Within GAM, the CrN2TiW2 (110) surface (P4mm) (t_film = 8.4 Å) is found to have a near-Fermi-level density of states (DOS, window half-width ≈ 0.2 eV) of 0.462 states/eV per atom.
A (100) slab of MoTa4 (film thickness ~11 Å, {210}-oriented with respect to the parent cubic axes) was studied in vdW-DF2, where its work function equals 4.31 eV.
ZnGa3Al12 (P4/mmm) was studied in DFT (r2SCAN), where its near-Fermi-level density of states (DOS, window half-width ≈ 0.4 eV) equals 0.338 states/eV per atom.
O_N in Ba3CrN3 (P63/m) (1 in every 12 substituted) was studied in DFT (r2SCAN), where its length of lattice vector a equals 8.299 Å, its cell length c equals 5.459 Å, its avg. dopant–NN distance equals 1.866 Å and its volume change per atom equals -0.878 %.
A neutral Ba vacancy in Ba2Pd6SiAs (R-3m) (30-atom cell, from the pure elements) was studied in hybrid DFT (HSE06) (remark: doubtful: it includes the strain energy of another functional's geometry), where its formation energy E_f equals 3.37 eV.
Within AM05, CaPtAl (P4/nmm) is found to have a near-Fermi-level density of states (DOS, window half-width ≈ 0.2 eV) of 0.516 states/eV per atom.
Within MS2, neutral Si_Mo in C4MoSiW2 (P3m1) (supercell size: 32 atoms, reference: pure elements) (remark: doubtful: it includes the strain energy of another functional's geometry) is found to have a formation energy E_f of -0.66 eV.
RbSb (P212121) was studied in hybrid DFT (HSE06), where its computed minimum vertical band gap equals 1.088 eV. In the lab, it shows a band gap of 0.88 eV.
The (100) surface of KAgSe (P4/nmm) (17.8 Å film) was studied in PBEsol+D3(BJ), where its computed minimum vertical band gap equals 0.539 eV.
Pt2Se8SnV (C2/m) was studied in hybrid DFT (HSE06), where its computed Eg equals 0.00 eV.
Within hybrid DFT (HSE06), Ge_Ti in PtTi3 (Pm-3n) (1 in every 24 substituted) is found to have a near-Fermi-level density of states (DOS, window half-width ≈ 0.4 eV) of 0.757 states/eV per atom.
Within hybrid DFT (HSE06), the lithium oxide (001) surface (P42/mnm) (t_film = 4.6 Å) is found to have an ionisation energy of 5.61 eV.
Pd_Ni (next to 6 Fe and 6 Ni) in Fe2Ni7 (P-31m) (1 in every 21 substituted) was studied in SevenNet-0 (machine-learned potential), where its substitution energy E_sub equals 0.11 eV.
the CoGe4NiRu2 (010) surface (Cm) (t_film = 7.5 Å) was studied in DFT (r2SCAN), where its near-Fermi-level density of states (DOS, window half-width ≈ 0.2 eV) equals 0.544 states/eV per atom.
Within DFT (r2SCAN), Pt2Pd8Sn (C2/m) is found to have a length of lattice vector a of 14.23 Å, a unit cell dimension b of 3.961 Å, a cell length c of 6.178 Å, a crystal density of 13.40 g/cc, a nearest-neighbor distance averaged over all atoms of 2.765 Å and a lattice parameter β (conventional cell) of 104.6 degrees.
the Br3K2Tl (001) surface (Immm) (t_film = 13.9 Å) was studied in hybrid DFT (HSE06), where its nearest-neighbor distance averaged over all atoms equals 3.260 Å, its z_max − z_min of the slab's atomic positions equals 11.90 Å and its minimum interatomic distance equals 3.200 Å.
Within r2SCAN+rVV10, Sb_Co in L21 Co2GeMn (1 in every 16 substituted) is found to have a near-Fermi-level density of states (DOS, window half-width ≈ 0.4 eV) of 0.353 states/eV per atom, a near-EF spin polarization of 38.14 %, a net spin magnetisation per cell of 42.41 μ_B and a maximum site-projected spin moment of 3.386 μ_B.
Within SCAN+rVV10, neutral B_i in Ag4Al3 (P1) (28-atom supercell) is found to have a near-Fermi-level density of states (DOS, window half-width ≈ 0.4 eV) of 0.274 states/eV per atom.
the Ge3Se4 (010) surface (C2/m) (t_film = 9.3 Å) was studied in DFT (PBEsol), where its work function equals 5.02 eV.
L21 Co2GaNb was studied in DFT (PBEsol), where its near-Fermi-level density of states (DOS, window half-width ≈ 0.2 eV) equals 0.340 states/eV per atom, its Fermi velocity averaged over the Fermi surface equals 3.110 10⁵ m/s, its near-EF spin polarization equals 50.27 % and its maximum site-projected spin moment equals 1.014 μ_B.
Ca substituting for V in A15 V3Ge (Pm-3n) (1 in 24) was studied in DFT (r2SCAN), where its near-Fermi-level density of states (DOS, window half-width ≈ 0.4 eV) equals 1.043 states/eV per atom.
Cs_Ba in Ag2BaInMg (I-4m2) (1 in every 5 substituted) was studied in DFT (r2SCAN), where its substitution energy E_sub equals 1.75 eV.
Within hybrid DFT (HSE06), Bi substituting for Si in LiGaSi2O6 (C2/c) (1 in 8) is found to have a substitution energy E_sub of 8.13 eV.
Neutral V_Ba in Ba2Se3 (Cmc21) (Se-rich environment, 30 atoms per supercell) was studied in hybrid DFT (HSE06), where its formation energy E_f equals 0.19 eV.